Simulation summary

CdF$_6$Si (space group R$\bar{3}$)
functional: GGA-PBEsol
bulk modulus K: 24 GPa

As$_5$Ga$_4$In (space group I$\bar{4}$m2)
functional: GFN1-xTB (tight binding)
stiffness matrix element C44: 29.75 GPa
polycrystalline Poisson's ratio ν (Hill average): 0.311
Vickers hardness (empirical model): 3.853 GPa
polycrystalline longitudinal sound velocity: 4.207 km/s
polycrystalline transverse sound velocity: 2.202 km/s
Debye temperature Θ$_D$ from the average sound velocity: 253.4 K

CrB-type GeY, (001) biaxial strain, ε = +1.6%
functional: HSEsol
atomic volume: 22.6 A^3/atom

In2AlGaSe4 (space group P1), +1.6% biaxial strain in the (001) plane
functional: GGA-PBEsol
atomic volume: 26.3 A^3/atom

CF$_2$N$_2$Sr$_2$ (space group P$\bar{3}$m1)
functional: HSE
softest optical mode frequency at q = 0 (negative if unstable): 72.13 1/cm

MoNi (space group Pmma), +6.75% shear strain between [001] and [100]
functional: PET-MAD-S 1.6 (machine-learned potential)
softest optical mode frequency at q = 0 (negative if unstable): 91.54 1/cm

Na$_2$RbS$_6$Sc$_3$ (space group Cm), cell parameters taken from RbNa$_2$Sc$_3$Se$_6$
functional: HSE12
remark: doubtful: a control may not isolate what it is meant to, or may not be quite as described; without LO-TO splitting
highest optical phonon frequency at Γ: 322 1/cm

GaHfIr$_2$ (space group I4/mmm), (001) biaxial strain, ε = -2.4%
functional: PET-OMat-S (machine-learned potential)
energy difference ΔE with respect to the unstrained lattice: 16.31 meV per atom
mean in-plane stress (negative in compression): -7.116 GPa